Simulation summary

At the DFT (PBEsol) level, the (11-20) surface plane of strontium yttrium platinum phosphide (SrYPt2P2) in P-3m1 (4.1 Å slab) shows a WF of 3.76 eV.
At the DFT (PBEsol) level, an Ag substitutional on Fe (AgFe) (next to 8 Fe) in D03 Fe3Ge (1 out of 24) shows a substitution energy E_sub of 2.00 eV.
At the vdW-DF-cx level, the Sc-Ti-Ni compound ScTiNi in Pnma (remark: doubtful: it includes the strain energy of another functional's geometry) shows an enthalpy of formation of -0.36 eV per atom.
At the MS0 level, a Ge substitutional on As (GeAs) (next to 4 Al) in ordered Ga0.6Al0.4As0.6Sb0.4 in C2 (1 out of 9) (remark: doubtful: it includes the strain energy of another functional's geometry) shows a substitution energy E_sub of 1.70 eV.